With optB88-vdW//rev-vdW-DF2, we obtain for CH₃CH₂I* → CH₃CHI* + H* on Ru(0001) with 0.6 p-cymene molecules per nm² preadsorbed (1.59 nm² cell, cymene: p-cymene) (remark: the same calculation in rev-vdW-DF2 missed its lab check on clean surfaces' barriers; only an estimate, as no saddle converged; the clean surface's cell may differ in width; the clean surface's value is doubtful; further bonds break past the saddle; the top lies below the separated reactants or products) an energy of the transition state less that on the clean surface, both relative to the gas of 0.33 eV. With r2SCAN+rVV10//rev-vdW-DF2, we obtain for CH₃OH(ads) → CH₃(ads) + OH(ads) on Ir(211) at an acac precoverage of 1.6 nm⁻² (1.82 nm² cell, acac: acetylacetonate) (remark: the same calculation in rev-vdW-DF2 missed its lab check on clean surfaces' barriers; the layer has a lower arrangement that the search missed; the barrier may be too high, as the path starts above the reactants' lowest state; the search may have missed a lower arrangement of the layer; the clean surface's cell may differ in width) an energy of the transition state less that on the clean surface, both relative to the gas of 0.13 eV.